formula; symmetry; theory; result
CaMg3Al8; P3m1; r2SCAN; "density 2.40 g/cm^3; E_hull (compound itself excluded from the hull) 6 meV/atom; cohesive energy of the solid 3.10 eV atom⁻¹; electronic density of states at the Fermi level N(EF) 0.38 per eV per atom"
SrCaSi; Pnma, No. 62; HSE06; "IR intensity of the strongest mode (HSE06) 468 km/mol per formula unit; volume-normalized sum of all IR mode intensities calculated with HSE06 21.75 km/mol per Å³; fraction of the total IR intensity in the strongest line (HSE06) 24 %; highest zone-centre vibrational wavenumber from HSE06, excluding the LO shift 243 cm⁻¹"
Fe2TiO5; Cmcm; r2SCAN+U; "shear modulus 73 GPa; Young's modulus E 193 GPa"
Sc5Ge4; Pnma, No. 62; r2SCAN+rVV10; "density 4.85 g/cm^3; E_hull (compound itself excluded from the hull) -7 meV/atom; cohesive energy of the solid 5.10 eV atom⁻¹; electronic density of states at the Fermi level N(EF) 0.45 per eV per atom"